compound & space group & system & functional & result \\
\hline
CuGe & Immm, no. 71 & - & PBEsol & density of electronic states g(E) within roughly 0.2 eV on either side of the Fermi level 0.330 states/eV per atom; mean Fermi speed 8.058 10⁵ m/s \\
Mo$_5$Al$_2$C$_2$N & R$\bar{3}$m, no. 166 & - & TASK & density of electronic states g(E) within roughly 0.2 eV on either side of the Fermi level 0.750 states/eV per atom \\
beta-dichromium nitride & - & - & vdW-DF-cx & density of electronic states g(E) within roughly 0.2 eV on either side of the Fermi level 1.024 states/eV per atom \\
Mo$_3$GeSi$_5$ & I4mm, no. 107 & - & HSE06 & density of electronic states g(E) within roughly 0.2 eV on either side of the Fermi level 0.046 states/eV per atom \\
Y8Fe & P-62m & - & PBEsol+SOC & density of electronic states g(E) within roughly 0.2 eV on either side of the Fermi level 1.375 states/eV per atom; largest single-site spin moment (m$_{max}$) 1.180 Bohr magnetons; maximum on-site orbital magnetic moment (absolute value) 0.063 Bohr magnetons \\
Pt$_2$Pd$_5$ & C2/m, no. 12 & biaxially strained by +2% in the (001) plane & r2SCAN-L & density of electronic states g(E) within roughly 0.2 eV on either side of the Fermi level 1.970 states/eV per atom \\
Hf3FeRh2 & P4/mmm & +2.4% biaxial strain in the (001) plane & MS2 & density of electronic states g(E) within roughly 0.2 eV on either side of the Fermi level 0.701 states/eV per atom; DOS spin polarization near E$_F$ 24.31 %; largest single-site spin moment (m$_{max}$) 1.157 Bohr magnetons \\
BaSrCaFeO$_6$ & F$\bar{4}$3m, no. 216 & - & SCAN & density of electronic states g(E) within roughly 0.2 eV on either side of the Fermi level 0.364 states/eV per atom; DOS spin polarization near E$_F$ -99.95 %; largest single-site spin moment (m$_{max}$) 2.321 Bohr magnetons \\